DFT results

Q: What does LDA give for the antipolar Pbca phase of ZrO₂ with 3.12% C substitution on the cation sublattice (fully relaxed, single Zr₃₁CO₆₄ SQS) (remark: not checked against measurements)?
A: The energy above the polar orthorhombic phase (Pca2_1) is -9.3 meV per formula unit.

Q: What does r2SCAN give for tetragonal (P42/nmc) ZrO₂ doped with 25 at.% Ce (cation basis) (fully relaxed, single Zr₂₄Ce₈O₆₄ SQS) (remark: the same calculation in r2SCAN+rVV10 missed its lab check; the polar phase is strongly distorted)?
A: The energy above the polar orthorhombic phase (Pca2_1) is -10.1 meV per formula unit.

Task: estimate the r2SCAN+rVV10 result for vacancy-compensated N-doped HfO₂ (monoclinic, P21/c) with 3.12% N on anion sites and 1.56% vacancies on O sites (no external stress, supercell composition Hf₃₂O₆₁N₂) (remark: not checked against measurements).
Answer: energy above the polar orthorhombic phase (Pca2_1) -53.0 meV per formula unit

Task: estimate the PBEsol result for non-polar orthorhombic (Pbcn) HfO2 with Y on 6.25% of the cation sites and F on 3.12% of the anion sites (stress-free, one quasi-random Hf30Y2O62F2 cell) (remark: not checked against measurements).
Answer: energy above the polar orthorhombic phase (Pca2_1) 73.4 meV per formula unit

Q: What does r2SCAN+rVV10 give for non-polar orthorhombic (Pbcn) HfO2 with Sc on 12.5% of the cation sites and Ta on 12.5% of the cation sites (stress-free, one quasi-random Hf24Sc4Ta4O64 cell) (remark: not checked against measurements)?
A: The energy above the polar orthorhombic phase (Pca2_1) is 36.7 meV per formula unit.

Q: What does HSE06 on r2SCAN+rVV10 geometries give for antipolar o-ZrO₂ (Pbca) with 12.5% of cation sites occupied by Al and 12.5% by Nb (fully relaxed, single Zr₂₄Al₄Nb₄O₆₄ SQS) (remark: not checked against measurements)?
A: The energy above the polar orthorhombic phase (Pca2_1) is 47.9 meV per formula unit.

Q: What does r2SCAN+rVV10 give for antipolar Pbca ZrO₂ co-doped with 6.25% Y and 6.25% Ga on the cation sublattice and charge-compensated by 3.12% vacancies on the O sublattice (fully relaxed, single Zr₂₈Y₂Ga₂O₆₂ SQS) (remark: not checked against measurements)?
A: The energy above the polar orthorhombic phase (Pca2_1) is 2.9 meV per formula unit.

Q: What does r2SCAN give for antipolar Pbca Hf₀.₅Zr₀.₅O₂ co-doped with 12.5% Y and 6.25% Ge on the cation sublattice and charge-compensated by 3.12% vacancies on the O sublattice (fully relaxed, single Hf₁₃Zr₁₃Y₄Ge₂O₆₂ SQS) (remark: not checked against measurements)?
A: The energy above the polar orthorhombic phase (Pca2_1) is 5.5 meV per formula unit.

Task: estimate the PBEsol result for monoclinic (P21/c) Hf0.5Zr0.5O2 with Ga on 3.12% of the cation sites and F on 1.56% of the anion sites (stress-free, one quasi-random Zr16Hf15GaO63F cell) (remark: not checked against measurements).
Answer: energy above the polar orthorhombic phase (Pca2_1) -55.0 meV per formula unit

Task: estimate the r2SCAN+rVV10 result for Ce-substituted HfO₂ (monoclinic, P21/c) with a Ce cation fraction of 12.5% (fully relaxed, single Hf₂₈Ce₄O₆₄ SQS) (remark: not checked against measurements).
Answer: energy above the polar orthorhombic phase (Pca2_1) -13.3 meV per formula unit

Task: estimate the r2SCAN+rVV10 result for t-phase ZrO₂ (space group P42/nmc) with 6.25 cation% Sc and 6.25 cation% Nb (fully relaxed, single Zr₂₈Sc₂Nb₂O₆₄ SQS) (remark: this method missed its lab check).
Answer: energy above the polar orthorhombic phase (Pca2_1) 27.5 meV per formula unit

Q: What does HSE06 on r2SCAN+rVV10 geometries give for antipolar o-ZrO₂ (Pbca) with 3.12% of cation sites occupied by Lu and 3.12% by Nb (fully relaxed, single Zr₃₀LuNbO₆₄ SQS) (remark: not checked against measurements)?
A: The energy above the polar orthorhombic phase (Pca2_1) is -7.2 meV per formula unit.